Simulation summary

Fe4TiTa (space group F-43m, #216), using the HfTiFe4 cell parameters; r2SCAN meta-GGA (remark: doubtful); ⟨dNN⟩: 2.592 Å; ⟨dNN⟩ (Ta site, 16-fold coordination): 2.907 Å
ordered TiTa0.5Nb1.5 (space group P3m1, #156), using the Ti2TaW3 cell parameters; DFT-LDA; calculated VBM–CBM gap: 0.00 eV
B8 BaO, P63/mmc symmetry prior to optimization; DFT-LDA; volume per atom: 19.4 Å³ per atom
GaCd (space group P-6m2, #187); v2-sregTM (remark: doubtful); avg. Fermi velocity vF: 11.85 10⁵ m/s